crystal; case; theory; mean P–host bond length with P in the top atomic layer [Å]; mean P–host bond distance with P in the 2nd atomic layer [Å]; bond length averaged over all bonds from a third-atomic-layer P atom to the host lattice [Å]; mean length of the P atom's bonds to the host (in the fourth atomic layer) [Å]; mean P-host bond distance (P in the 6th atomic layer) [Å]; mean length of the P atom's bonds to the host (in the top atomic layer, without that site's H) [Å]
H-terminated Ge(110); neutral P atom on Ge's site, surface supercell of 1.36 nm²; r2SCAN+rVV10; 2.41; 2.41; 2.43; 2.44; 2.44; 2.36